Simulation summary

HSE06 gives a chromium-for-tin substitution in cassiterite (O2Sn) (charge -1, spin 3/2, about D2h symmetry, nucleus: Sn with 6 O at 2.04 to 2.09 Å, 3.68 Å from the atom with the most spin, mean of 4 alike) (remark: the isotropic part lacks core polarization) a principal ¹¹⁹Sn hyperfine value (smallest in size) of -17.6 MHz, a principal ¹¹⁹Sn hyperfine value (middle in size) of -18.0 MHz and a principal ¹¹⁹Sn hyperfine value (largest in size) of -21.0 MHz. HSE06 predicts that a gold-for-indium substitution in AlInP2 (space group P-4m2) has an emission width at 300 K (hole capture at charge -2) of 0.23 eV. PBEsol gives the band of the antisymmetric C-H stretch of CH3 bonded to Ir (2 modes per cell) at the reacting site after the step Pt(MeCp)Me3 → Pt(MeCp)Me2* + Me* on bare Ir(111) (1.0 nm² cell) (remark: other bonds also changed, which the equation doesn't show; the product may have lower forms) a mean length of the stretching bonds of 1.103 Å. HSE06 on r2SCAN geometries predicts that an O atom (bonded to 2 Ga and 1 Zn; 2.68 Å from the defect) at an O vacancy holding one H (charge +1; as H on metal; the missing O was bonded to 2 Ga and 1 Zn; nearest metals Ga at 1.7 Å, Zn at 2.0 Å, Ga at 2.5 Å, Ga at 2.8 Å and Ga at 3.2 Å) in amorphous Ga-Zn-O with Ga:Zn = 5:1 (remark: such values missed their lab check; a learned potential made the glass) has a quadrupole coupling C_Q of ¹⁷O of 5.86 MHz. LAK ΔSCF on r2SCAN geometries gives an O atom (neighbours Ga at 1.85 Å (which has 4 O), Ga at 1.98 Å (5 O), In at 2.25 Å (5 O); 2.39 Å from the defect) at an O vacancy (charge +2; the missing O was bonded to 2 Ga and 1 Zn; nearest metals Zn at 2.1 Å, Ga at 2.4 Å, Zn at 2.9 Å, Ga at 2.9 Å and In at 3.1 Å) in amorphous InGaZnO4 (a-InGaZnO4) (remark: not checked against measurements; a learned potential made the glass; without the cell's charged background, about 0.2 eV higher per unit of positive charge) a core-level O 1s binding-energy shift (relative to its element's mean in the defect-free film) of 0.15 eV. r2SCAN+rVV10 gives the band of the torsion of OH bonded to Si (one mode per cell) at the reacting site before the step O-HfCl(OH)2* + H2O → O-Hf(OH)3* + HCl (earlier: HfCl4 binds at O-H and loses Cl as HCl, then H2O replaces the grafted group's Cl with OH, releasing HCl (twice)) on SiO2(101) (α-cristobalite, 4.9 single silanols/nm²) (cell covering 1.6 square nanometres) a share of the named motion in the band of 76 %. r2SCAN+rVV10 predicts that antipolar Pbca-HfO2 with 12.5% of the host cations replaced by gadolinium and 3.12% of the oxygen sites left vacant to compensate (epitaxially strained to the (001) plane of the polar phase at 0% biaxial strain, in its own lowest-energy orientation, single Hf28Gd4O62 SQS) has a mean Bader charge of Gd of 2.21 e, a mean Bader charge of Hf of 2.72 e and a mean Bader charge of O of -1.37 e. LAK on r2SCAN geometries gives an O atom (bonded to 3 In and 1 Zn; 3.31 Å from the defect) at an O vacancy holding one H (charge -1; as H on metal; the missing O was bonded to 3 In; nearest metals In at 1.9 Å, In at 2.0 Å, In at 2.7 Å, Zn at 3.0 Å and Zn at 3.1 Å) in amorphous In-Zn-O with In:Zn = 2:1 (remark: such values missed their lab check; a learned potential made the glass; it may ionize in a larger cell; metals trap two of the electrons, and in HSE06 such forms are almost never as stable as charge +1) a quadrupole coupling C_Q of ¹⁷O of 2.90 MHz. PBEsol on HSE06 geometries gives a lanthanum–hydrogen defect pair (La_{Zr}–H_{i}) in HfO4Zr (space group Pc) (polar orthorhombic phase, Hf and Zr in alternate (001) planes, charge -1, spin 1/2, about C1 symmetry, nucleus: Zr with 7 O at 2.12 to 2.38 Å and 1 H at 2.43 Å, with the most spin) (remark: hardly checked against measurements for such a metal; this charge is never the stable one; the orbital term is left out, and may be large; the isotropic part lacks core polarization) an axial ⁹¹Zr hyperfine coupling b (A∥ = a + 2b) of -10.4 MHz. HSE06-D3(BJ)//r2SCAN+rVV10 with a ωB97M-V cluster correction predicts that the etch step (*GeH)(*Si)2SiH + HF(g) → (*Si)2SiHF + *GeH2 (HF breaking the Si-Ge dimer bond) on (100) surface of Si0.5Ge0.5 in the 2×1 reconstruction with one H at each end of every dimer (Si site, nearest neighbors before the step: H 1.49 Å, Si 2.35 Å, Si 2.36 Å, Ge 2.46 Å, bond broken: 2.46 Å, cell area: 1.22 nm²) (remark: not checked against measurements; one random arrangement of the alloy) has an adsorption energy before reaction (negative if bound) of -0.20 eV. HSE06 on r2SCAN geometries gives an O atom (bonded to 3 In and 1 Zn; 3.03 Å from the defect) at an O vacancy (charge +2; the missing O was bonded to 2 In and 2 Zn; nearest metals Zn at 2.1 Å, In at 2.3 Å, Zn at 2.5 Å, In at 3.0 Å and In at 3.6 Å) in amorphous In-Zn-O with In:Zn = 1:1 (remark: such values missed their lab check; a learned potential made the glass; includes a lasting rearrangement of the glass) a quadrupole coupling C_Q of ¹⁷O of 2.16 MHz. PBEsol predicts that a single W adatom on Ag(111) under 3% of biaxial tension (remark: not checked against measurements) has a hopping diffusion barrier in the easiest direction of 0.022 eV. r2SCAN predicts that the recoil ejection of H from the surface of Si–H-terminated 4H-SiC(0001) (one H on each outermost Si) (hydrogen at the very top of the slab, attached through 1 H–Si bond, recoiling perpendicularly outward, 0 K, 0.98 nm² cell) (remark: Bader's method divides the host's own bonds unreliably) has a mean Bader charge of the Si bonded to it (before the kick) of 2.69 e. r2SCAN molecular dynamics predicts that one impact of a neutral 50 eV Ar atom on dimerized Si(100) (2×1) with a single Br chemisorbed on every dimer atom (incident at 30° from the normal, on a line that passes 1.79 Å from Br 2.1 Å above the top and 1.40 Å from Si at the top, slab at 0 K, depths below the host's highest atom, negative above it) (remark: one trajectory, not a mean) has a kinetic energy of the slab (at 460.1 fs) of 9.23 eV. RPBE predicts that C substituting for Si at the coincidence interface of Si-terminated NiSi2(111) with Si-terminated 3C-SiC(111) (one solute atom per 1.13 nm², matched at 9:13 surface cells, rotated by 13.9°, SiC strained by 2.9% and 2.9%) (remark: the same calculation in r2SCAN missed its lab check; an idealized interface, with no sites tried inside the SiC; the conductor would break within itself first) has a Rice-Wang change in the work of separation per solute atom (negative if embrittling) (solute on the NiSi2 fracture surface) of 1.28 eV. r2SCAN gives C on Si's site near the interface of nitrided SiO2 on the polar faces of 4H-SiC (0.9 Å into the amorphous SiO2 from interface 2, the C face, (000-1), of 4H-SiC against nitrided SiO2, at a site bonded to 1 C + 3 O) (remark: one site in one model; one charge is only metastable; includes a wider rearrangement of the stack; its depth differs with its charge; the same calculation in HSE06 missed its lab check) a transition level above valence band of 4H-SiC (+1/0) of -0.90 eV, a transition level above valence band of 4H-SiC (0/-1) of 3.95 eV and a transition level above valence band of 4H-SiC (0/-2) of 2.99 eV. r2SCAN+rVV10 gives the band of the C-H stretch of CH bonded to two C and two Mo (the lower in wavenumber of 2 such; one mode per cell) at the reacting site after the step aniline → NHPh* + H* (aniline dissociates at a bond to H) on uncovered (110) face of molybdenum (cell covering 1.1 square nanometres) (remark: such values missed their lab check in r2SCAN+rVV10; the product may have lower forms) a harmonic wavenumber of 2913 cm-1, an anharmonic wavenumber (Morse estimate) of 2768 cm-1 and a harmonic wavenumber with D in place of H of 2146 cm-1. B3LYP-D4/C-PCM gives the intermediate in the aqueous oxidation of the Si-Si bond of SiF2-Si on an edge of a ten-atom cage cut from silicon and capped with H, as on a (100) face (a cluster model of silicon) by H2O2 with F⁻ (3 further explicit waters, etchant at 1 mol/L, its parts already together, multistep oxidation; at this point: adduct) a Si-Si distance (bond to the leaving group) of 2.356 Å. PBEsol on HSE06 geometries gives a chlorine–vacancy defect pair (Cl_{O}–V_{O}) in monoclinic O2Zr (charge 0, spin 1/2, on the O site with 3 Zr at a mean 2.09 Å and the O site with 3 Zr at a mean 2.09 Å, about C1 symmetry, nucleus: Zr with 6 O at 2.03 to 2.32 Å and 1 Cl at 2.47 Å, 4.59 Å from the atom with the most spin) (remark: hardly checked against measurements for such a metal; much of the isotropic part may be the PAW potential's error; the isotropic part is numerically unsure by about 3 MHz; the orbital term is left out, and may be large; the isotropic part lacks core polarization) an isotropic ⁹¹Zr hyperfine coupling a of -5.54 MHz. harmonic transition-state theory on r2SCAN+rVV10//rev-vdW-DF2 gives the reaction Rh(MeCp)* + O* → Rh* + cyclo[C(CH3)(O)CHCHCHCH]* on Rh(211) (remark: the same calculation in rev-vdW-DF2 missed its lab check on barriers; an adsorbate's ring lies on the surface, and has nearly left its metal; the saddle is only one stage's, and another may be higher; a much lower path may exist; DFT didn't follow the whole path; the slab's lower magnetic state isn't used) a log10 of the forward rate constant in s⁻¹ (200 °C, per site at unit coverages) of -10.9, a log10 of the forward rate constant in s⁻¹ (300 °C, per site at unit coverages) of -6.7 and a log10 of the forward rate constant in s⁻¹ (400 °C, per site at unit coverages) of -3.8. r2SCAN+rVV10 gives an intact Si–Si bond near the interface between SiO2 and relaxed Si0.5Ge0.5(001) (0.7 Å into the Si0.5Ge0.5 from interface 2, total charge 0, reaction: Si-Si + H2O → Si-OH + H-Si) (remark: one path at one site in one model; not checked against measurements) a forward barrier of 1.74 eV, a reverse barrier of 1.54 eV and a reaction energy (final less initial state) of 0.21 eV. PBEsol gives the band of the antisymmetric Si-N stretch of NH bonded to two Si (one mode per cell) at the reacting site after the step N-H* + MoCl5 → N-MoCl4* + HCl on β-Si3N4(0001) with 6.0 NH2 and 6.0 NH per nm² (1.5 nm² cell) (remark: other bonds also changed, which the equation doesn't show; the product may have lower forms) a mean length of the stretching bonds of 1.717 Å. HSE06 predicts that polar orthorhombic (Pca21) Hf0.5Zr0.5O2 with Tm on 6.25% of the cation sites and compensating vacancies on 1.56% of the O sites (stress-free, one quasi-random Hf15Zr15Tm2O63 cell) has a mean static permittivity (at fixed strain) of 22.6, a static permittivity along the long axis a (at fixed strain) of 19.5, a static permittivity along b (at fixed strain) of 23.8 and a static permittivity along the polar axis c (at fixed strain) of 24.4. TASK on r2SCAN geometries gives Al_Ga-substituted α-Ga2O3 (R-3c) at an Al fraction of 1.56% on the Ga site, 6.5×10²⁰ cm⁻³ (neutral dopants arranged periodically, fixed undoped r2SCAN cell, without spin-orbit interaction) (remark: the same calculation in HSE06 missed its lab check) a calculated change in the band gap on doping (between the host-like band edges) of 0.017 eV.